Calculated properties

[r²SCAN with HSE06 band edges] hafnium zirconium oxide (HfZr3O8) (I-42m, No. 121), point defect Cl_O, Wyck. 8i, x/a = 0.25, y/b = 0.25, z/c = 0.85: zero phonon line (hole capture at charge -1) = 4.79 eV, relaxation energy (hole capture at charge -1) = 0.77 eV, mean phonon energy (hole capture at charge -1) = 56 meV, lower bound on the Huang Rhys factor (hole capture at charge -1) = 13.7, classical barrier to nonradiative capture (hole capture at charge -1) = 5.24 eV, emission peak if radiative (hole capture at charge -1) = 4.02 eV
[r²SCAN with HSE06 band edges] BaLa2PtO5 (P4/mbm), La vacancy (remark: further charges may be stable): zero phonon line (electron capture at charge -2) = 2.84 eV, relaxation energy (electron capture at charge -2) = 0.64 eV, mean phonon energy (electron capture at charge -2) = 66 meV, lower bound on the Huang Rhys factor (electron capture at charge -2) = 9.7, classical barrier to nonradiative capture (electron capture at charge -2) = 1.87 eV, emission peak if radiative (electron capture at charge -2) = 2.19 eV
[r²SCAN+rVV10 with HSE06 band edges] barium sulfide (BaS3) (P-421m, No. 113), point defect H_i: zero phonon line (electron capture at charge 0) = 1.39 eV, relaxation energy (electron capture at charge 0) = 0.75 eV, emission peak if radiative (electron capture at charge 0) = 0.64 eV, emission width at 300 K (electron capture at charge 0) = 0.49 eV
[r²SCAN+rVV10 with HSE06 band edges] RbMgAsI6 (P312), interstitial H: zero phonon line (electron capture at charge 0) = 1.76 eV, relaxation energy (electron capture at charge 0) = 1.01 eV, mean phonon energy (electron capture at charge 0) = 18 meV, lower bound on the Huang Rhys factor (electron capture at charge 0) = 54.5, classical barrier to nonradiative capture (electron capture at charge 0) = 0.14 eV, emission peak if radiative (electron capture at charge 0) = 0.75 eV